1. alpha-Al2O3 in R-3c, pair made of a F-on-O substitution and a N-on-O substitution, charge +1, spin 1/2, about C1 symmetry, nucleus: F with 3 Al at 1.89 to 2.16 Å, part of the defect, 2.66 Å from the atom with the most spin: DD-PBE0 on HSE06 geometries Fermi contact hyperfine constant for ¹⁹F -12.7 MHz, anisotropic hf coupling A_aniso of ¹⁹F (A∥ = A_iso + 2A_aniso) 2.85 MHz, integrated spin magnetization in the atom's Voronoi volume -0.001 electrons